aluminium nitride (AlN), Be_Al–Sc_Al complex, charge 0, spin 1/2, about C1 symmetry, nucleus: Al with 4 N at 1.87 to 1.90 Å, 1.88 Å from the atom with the most spin, the lower in isotropic coupling's size of 2 such by r2SCAN on HSE06 geometries -> ²⁷Al CQ 4.81 MHz, spin density integrated over the atom's Voronoi cell -0.003 electrons
amorphous In-Ga-Zn oxide (In:Ga:Zn = 4:1:1), defect-free, quenched sample 6 by r2SCAN ΔSCF (remark: such values missed their lab check; a learned potential made the glass) -> avg. O 1s − In 3d BE separation shift (sample minus In2O3 crystal) 0.03 eV, change in mean [BE(O 1s) − BE(Ga 2p)] vs. crystalline β-Ga2O3 -0.45 eV, avg. O 1s − Zn 2p BE separation shift (sample minus ZnO crystal) -0.49 eV
chlorinated rutile TiO2(110), with 2.6 terminal Cl and 2.6 bridging Cl per nm², Ru atom (bonded to 4 O) of intact adsorbed RuO4, coverage 0.87 × 10¹⁴ cm⁻² by r2SCAN+rVV10 -> shortest Ru–O bond 1.67 Å, longest Ru–O bond length 1.71 Å, height along the surface normal, measured from the adsorbate-free slab's topmost heavy atom 0.6 Å
α-cristobalite SiO2(101) with 4.9 single silanols per nm², band of the bend of OH bonded to Si (mixed with the Si-O stretch of OH bonded to Si; motion of the slab's own bonds; 4 modes per cell) at the reacting site before the step La-O-H* + HfCl4 → La-O-HfCl3* + HCl (earlier: LaCp3 binds at O-H and loses Cp as CpH, then H2O replaces the grafted group's Cp with OH, releasing CpH (twice)), 1.6 nm² cell by r2SCAN+rVV10 (remark: such values missed their lab check in r2SCAN+rVV10; other bonds also changed, which the equation doesn't show) -> ω_harm (intensity-weighted mean) 955 cm^-1
single V adatom on the Ni(100) surface by RPBE (remark: functionals disagree on its spin) -> shortest interatomic distance to Ni at the top of the lowest hopping barrier 2.17 Å, zTS − z_top(clean) for the lowest-barrier hop 1.59 Å, q_Bader(TS), lowest-barrier hop 0.74 e, abs(ms) of the adatom from Hirshfeld partitioning, saddle point of the lowest-barrier hop 2.50 Bohr magnetons
Ru (space group P63/mmc), randomly placed Sn atoms on Ru sites, 12.0 per 100 lattice sites by PBEsol -> typical nearest-neighbour Sn–Sn separation 2.89 Å, typical nearest-neighbor distance from Sn to Ru 2.66 Å, typical nearest-neighbour Ru–Ru separation 2.59 Å
amorphous ternary oxide containing indium and gallium in a mole ratio of 1 to 2, In atom (bonded to 6 O; to 5 O without the defect; 3.41 Å from the defect) at an O vacancy (charge 0; the missing O was bonded to 3 Ga; nearest metals Ga at 1.5 Å, Ga at 1.6 Å, Ga at 2.6 Å, In at 3.1 Å and Ga at 3.4 Å) by HSE06 on r2SCAN geometries (remark: such values missed their lab check, which had only other elements; a learned potential made the glass) -> indium-115 quadrupolar coupling C_Q -176 MHz
gallium(III) nitride (GaN), In_Ga–V_Ga complex, charge -1, spin 1, about Cs symmetry, nucleus: Ga with 4 N at 1.85 to 1.98 Å, 3.3 Å from the atom with the most spin, mean of 2 alike by r2SCAN on HSE06 geometries -> ⁶⁹Ga quadrupolar coupling constant CQ -24.5 MHz, spin density integrated over the atom's Voronoi cell -0.001 electrons
step in which adsorbed CCHCH2CHCCHCH2CO and adsorbed O react to give adsorbed CCHCH2CHCCHCHCO and adsorbed OH on Pt(111) by harmonic transition-state theory on optB88-vdW//rev-vdW-DF2 (remark: the same calculation in rev-vdW-DF2 missed its lab check on barriers) -> log10 of the forward rate constant in s⁻¹ at 200 °C, per site at unit coverages 1.6, log10 of the forward rate constant in s⁻¹ at 300 °C, per site at unit coverages 3.6, log10 of the forward rate constant in s⁻¹ at 400 °C, per site at unit coverages 5.1, log10 of the reverse rate constant in s⁻¹ at 300 °C, per site at unit coverages 2.5
substitutional Ti_Sc at the coincidence boundary between Al3Sc (111) and Si-terminated 3C-SiC (111), one solute per 1.16 nm² of interface, lattice-matched at 4:13 surface cells with a 13.9° twist, mismatch strain of 4.1% and 4.1% taken up by SiC by RPBE (remark: not checked against measurements; an idealized interface, with no sites tried inside the SiC) -> minimum segregation energy over all sites, relative to a substitutional site in bulk Al3Sc (negative if bound) -0.73 eV
F grain boundary diffusion along the Σ9 (114)[1-10] symmetric tilt boundary in fcc Rh by PBEsol (remark: the same calculation in r2SCAN missed its lab check) -> energy of substitutional F above the most favourable F configuration there 0.00 eV, energy difference between the substitutional F–vacancy pair on Rh sites and the most stable state of F there 0.45 eV, energy of interstitial F above the most favourable F configuration there 0.47 eV
bare Ir(111), ordered monolayer of the alkyne C6H10 (R-C≡CH → RCC* + ½ H2, R = butyl) by BEEF-vdW on rev-vdW-DF2 geometries (remark: this kind of calculation missed its lab check) -> most stable coverage by energy per molecule (among 3.93, 4.49 and 5.24) 3.93 molecules/nm²
hexafluoroacetylacetone (enol) adsorbed on bare Al(111), coverage 0.91 per nm², intact by r2SCAN+rVV10 -> change in work function on adsorption (ΔΦ) 0.29 eV
non-crystalline In–Ga–Zn oxide with [In]:[Ga]:[Zn] = 1:3:6, O atom (bonded to 2 In and 2 Zn; 3.80 Å from the defect) at an O vacancy holding one H (charge -1; as H on metal; the missing O was bonded to 3 In and 1 Zn; nearest metals In at 2.1 Å, Zn at 2.3 Å, In at 2.4 Å, In at 2.4 Å and In at 3.1 Å) by HSE06 on r2SCAN geometries (remark: such values missed their lab check; a learned potential made the glass; it may ionize in a larger cell; metals trap two of the electrons, and in HSE06 such forms are almost never as stable as charge +1) -> ¹⁷O NMR quadrupolar coupling parameter C_Q -1.34 MHz
gallium(III) arsenide (GaAs), Pt_Ga center, charge -2, spin 1/2, about Cs symmetry, nucleus: As with 3 Ga at 2.40 to 2.43 Å and 1 Pt at 2.41 Å, 2.41 Å from the atom with the most spin, mean of 2 alike by DD-PBE0 on HSE06 geometries (remark: the isotropic part lacks core polarization) -> ⁷⁵As isotropic hyperfine coupling constant a_iso 38.1 MHz, ⁷⁵As dipolar hyperfine coupling A_dip (A∥ = A_iso + 2A_dip) 12.4 MHz
Ti2CN (space group I4_1/amd, No. 141), F_i center, most stable site, F takes a site of N and pushes that atom out, F next to 6 Ti and 2 C and 1 N, one N atom moved from its own site to a site of C, host C displaced off the lattice sites, F taken from HF with release of H2 by RPBE on rescaled r2SCAN geometries (remark: not checked against measurements; the lowest interstitial has a host atom off its site, which may take a high barrier to reach; in the undisturbed crystal it would dissolve less, bind to vacancies much more strongly and perhaps move faster) -> dissolution energy neglecting zero-point vibrations 3.81 eV, ΔE_sol (with r2SCAN ZPE correction) 3.76 eV
the aqueous cleavage of the Si-Si bond of SiF3-SiH3 (a cluster model of silicon) by water (helped by NH3), 3 further explicit waters, etchant at 1 mol/L, associative path by DLPNO-CCSD(T)/CBS//B3LYP-D4 plus ωB97M-V/SMD solvation (remark: this method missed its lab check) -> Gibbs free energy of activation ΔG‡ at 25 °C for the greatest climb from the reactants or any previously reached minimum 75.4 kJ mol⁻¹, log10 of the Eyring rate constant per bond (s⁻¹) at 25 °C and 1 M etchant -0.4
the reaction CoCp(CO)2(g) + 5/2 SiH2I2(g) → CoSi2(s) + CpH(g) + 1/2 SiI2(g) + 2 CO(g) + 4 HI(g) by ωB97M-V with measured sublimation enthalpies and rev-vdW-DF2's formation energy of the solid (remark: this method missed its lab check) -> heat of reaction at 298 K (ΔH) 1.42 eV
a Ge dangling bond (backed by two Ge and one O) near the interface of HfO2 on Ge(001), 0.4 Å into the Ge from interface 2, the lower (001) face of Ge against HfO2, total charge 0, reaction: Ge• + H2O → Ge-OH + H by LC-ωPBE (remark: one path at one site in one model; the start was held apart, and is no minimum; the released atom ends up bonded, not free; may include a change elsewhere in the stack; the path dips below its start; not checked against measurements) -> initial-state energy relative to the isolated neutral dangling bond and gas-phase H2O 0.09 eV
[RhCl(OH)(H2O)4]+ in aqueous media, geometry: octahedral, multiplicity: 1 by ωB97M-V/SMD//B3LYP-D4 with no outer waters -> Wiberg index for the rhodium–chlorine bond 0.58, WBI of the Rh–O(hydroxide) bond 0.60, smallest Wiberg bond order among the Rh–OH2 bonds 0.24, greatest Rh–Ow Wiberg index among the water ligands 0.34
the gas-phase ligand exchange HfHI3 + BH3 → HfH2I2 + BH2I by collision-limit rate theory on PW6B95-D3(BJ)//ωB97X-D3(BJ) (remark: not checked against measurements; no saddle was found, and the real rate may be far lower; the pair may be trapped as a complex) -> upper bound on log10 k_HPL at 100 °C (k in cm³/molecule/s) -25.8, upper bound on log10 k_HPL at 200 °C (k in cm³/molecule/s) -21.9, upper bound on log10 k_HPL at 300 °C (k in cm³/molecule/s) -19.4, upper bound on log10 k_HPL at 400 °C (k in cm³/molecule/s) -17.6
zinc-blende ZnS (space group F-43m), interstitial Si by r2SCAN (remark: the guest may have taken a host atom's site; this charge state isn't settled) -> dNN(Si–S) at q = +4 2.14 Å, dNN(Si–S) at q = +2 2.19 Å, dNN(Si–S) at q = -2 2.12 Å
4H-carborundum, scandium at the silicon position paired with vanadium at the silicon position, on two quasi-cubic Si lattice sites, total spin moment 0 μB in the 0 charge state and 1 μB in the -1 charge state, a metastable rather than ground state in the 0 charge state by HISS (remark: such barriers missed their lab check, and real ones can be far lower) -> classical electron capture barrier at charge 0 from the configuration coordinate diagram 1.93 eV, Marcus barrier for electron capture in charge state 0 1.87 eV, classical hole-capture energy barrier from the crossing of the configuration-coordinate curves, initial charge -1 0.92 eV, hole capture barrier from Marcus theory (initial charge state -1) 0.82 eV
c-boron nitride, O_N–Si_B complex, charge +1, spin 1/2, about Cs symmetry, nucleus: N with 3 B at 1.56 to 1.57 Å and 1 Si at 1.69 Å, 3.09 Å from the atom with the most spin, mean of 2 alike by HSE06 (remark: this charge is never the stable one) -> isotropic part of the nitrogen-14 hyperfine tensor 6.30 MHz, dipolar hyperfine coupling T of ¹⁴N (A∥ = A_iso + 2T) 1.10 MHz, e²Qq/h (¹⁴N) -0.64 MHz, electric field gradient asymmetry parameter 0.14, spin density integrated over the atom's Voronoi cell 0.022 electrons, s-orbital spin population in the atom's PAW sphere 0.002 electrons
a parallel bilayer of CdCl2 on HfSe2 in AbC CaB stacking, sites lettered from the bottom, anions in capitals, strained to a common lattice by rev-vdW-DF2 (remark: not checked against measurements) -> electrostatic potential jump from the vacuum below to the vacuum above 72.0 mV
amorphous phase of Si2N2O, reaction Si-O + H2S → Si-SH + H-O of one molecule with one Si-O bond, single typical site: bond length 1.64 Å, Si under attack with 1 O and 3 N neighbors, departing O with 2 Si neighbors and a bond angle of 114° by PBE0-D3(BJ) on r2SCAN+rVV10 geometries (remark: a learned potential made the glass) -> calculated electronic gap of the cell at k = 0 before the gas molecule enters 4.96 eV, calculated cell bandgap at the Γ point with the molecule adjacent, prior to reaction 5.10 eV
θ-Al2O3 (space group C2/m), Ga on Al's site next to Mg on Al's site, charge 0, spin 1/2, on the Al site with 4 O at a mean 1.77 Å and the Al site with 6 O at a mean 1.93 Å, about C1 symmetry, nucleus: Al with 4 O at 1.73 to 1.82 Å, 1.82 Å from the atom with the most spin by HSE06 (remark: HSE06, which gave the structure, may spread the hole too far; the isotropic part lacks core polarization) -> isotropic ²⁷Al HFCC -22.3 MHz, ²⁷Al anisotropic hyperfine constant b (A∥ = a + 2b) 1.25 MHz
monoclinic hafnium dioxide (space group P2_1/c, No. 14), Si_Hf–W_Hf complex, spin state with total moment 1 μB for defect charge -1 and 2 μB for defect charge -2, metastable form of the defect at charge -1 by DD-r2SCAN (remark: may be a broken-symmetry spin state; a lower electronic state was found; such values missed their lab check) -> vertical photoionisation energy for electron release from charge state -2 2.75 eV
NaCl-type Al0.67Sc0.33N with zinc substituting for 8.33% of the cations and oxygen for 8.33% of the anions, 0 GPa, Al28Sc16Zn4N44O4 quasirandom supercell, single configuration by HSE06 on r2SCAN+rVV10 geometries (remark: the same calculation in r2SCAN+rVV10 missed its lab check) -> E − Ewz 135.9 meV per formula unit
the reactant complex of the gas-phase abstraction Cu(iPr-amd) + O → Cu(CH3CH(CH3)NC(CH3)NC(CH3)CH3) + OH, triplet; iPr-amd: N,N'-diisopropylacetamidinate by ωB97M-V//ωB97X-D3(BJ) (remark: not checked against measurements) -> enthalpy change from the free reactants at 298 K -249.8 kJ mol⁻¹
zinc-blende Si0.5Ge0.5 (space group F-43m, No. 216), Pd_Si center, an ordered alloy, charge +1, spin 1/2, about C3v symmetry, nucleus: Pd with 4 Ge at 2.43 to 2.45 Å, part of the defect, 2.43 Å from the atom with the most spin by r2SCAN on HSE06 geometries (remark: sensitive to the k-mesh) -> spin density integrated over the atom's Voronoi cell 0.193 electrons
amorphous ternary oxide containing indium and zinc in a mole ratio of 1 to 5, O atom (bonded to 1 In and 3 Zn; 3.56 Å from the defect) at an O vacancy holding one H (charge -1; as H on metal; the missing O was bonded to 1 In and 3 Zn; nearest metals Zn at 1.6 Å, Zn at 1.9 Å, In at 2.1 Å, Zn at 2.5 Å and Zn at 3.1 Å) by LAK on r2SCAN geometries (remark: such values missed their lab check; a learned potential made the glass; it may ionize in a larger cell; metals trap two of the electrons, and in HSE06 such forms are almost never as stable as charge +1; the sign means little, as η is near 1) -> ¹⁷O NMR quadrupolar coupling parameter C_Q -3.90 MHz